DFT results

BaAg2P2 (space group I4/mmm)
functional: MACE-MPA-0 (machine-learned potential)
E_f: -0.48 eV/atom